Calculated properties

According to DFT-r2SCAN, rock-salt ZrS (space group Fm-3m) has a magnetic moment per atom of 0.00 μB per atom.

At the r²SCAN+rVV10 level, Li₂CuAl (space group R-3m, No. 166) shows a density ρ of 3.17 g/cc, a cohesive energy (E_coh) of 2.92 eV atom⁻¹ and a density of states at the Fermi energy of 0.30 per eV per atom.

At the r²SCAN+rVV10 level, BaMnSbF (space group P4/nmm) shows an electron band mass of 2.04 mₑ.

According to DFT-r2SCAN, Heusler Fe₂VAl has a V/N of 11.3 Å³/atom.

At the DFT-r2SCAN level, GeB5O7F3 (space group Cmc21) shows a calculated electronic band gap of 5.86 eV.

At the DFT-r2SCAN level, CuScS₂ (space group R-3m, No. 166) shows a magnetic moment per atom of 0.00 μB per atom.

At the DFT-r2SCAN level, pyrite PtP₂ shows a static dielectric constant of 20.0.

At the r²SCAN+rVV10 level, Be₂B₃P₇O₂₄ (space group C222, No. 21) shows a density ρ of 2.18 g/cc, an energy above the convex hull of competing phases of 39 meV/atom and a cohesive energy (E_coh) of 5.82 eV atom⁻¹.

According to a calculation of effective masses (r²SCAN on HSE06's structure, without spin-orbit coupling), PbNb₂O₆ (space group P-31m, No. 162) has a mh* along the lightest direction of 0.60 mₑ, a highest hole effective mass in any crystal direction of 0.75 mₑ, an energy separation between the highest and second-highest valence bands at the VBM k-point of 1.64 eV, a smallest vertical gap to the next band up among states near the conduction band edge of 0.12 eV and a closest approach in energy of the top valence band to the next lower band around the VBM of 1.54 eV.

At the DFT-HSE06 level, Bi₂InS₄Cl (space group C2/m, No. 12) shows a calculated smallest valence-to-conduction band separation at the same k-point of 2.46 eV.

According to DFT-r2SCAN, CsHBr4 (space group Cm) has a density ρ of 3.73 g/cc and an energy above the convex hull of competing phases of 9 meV/atom.

At the r²SCAN+rVV10 level, alpha-Hg₂MoO₄ (space group C2/c, No. 15) shows a density ρ of 8.27 g/cc, an energy above the convex hull of competing phases of 13 meV/atom and a cohesive energy (E_coh) of 4.09 eV atom⁻¹.